At the mBJ level, ZnSiO3 ilmenite shows a calculated maximum gap around the Fermi energy of 5.968 eV and a calculated gap between the highest occupied and lowest unoccupied levels of 5.968 eV.